DFT results

bare Ru(0001) versus amorphous Si2N2O with 1.7 NH2, 3.4 OH and 3.4 NH per nm², initial uptake of bis(cyclopentadienyl)ruthenium with no inhibitor, precursor supplied at 10 Pa | transition-state theory on r2SCAN+rVV10 (no better than guessing on published processes) (remark: this method missed its lab check on sticking probabilities; first steps on ideal surfaces, not a film's selectivity; one patch of a glass that a learned potential made; the limits are for a further step that takes 1 s or no time; the slab has a lower form; this approach missed its lab check on selectivity; uptake on Ru(0001) may be too high) | lower limit of log10 of the uptake rate on Ru(0001) over that on Si2N2O (150 °C) 21.8 | upper limit of log10 of the uptake rate on Ru(0001) over that on Si2N2O (150 °C) 25.7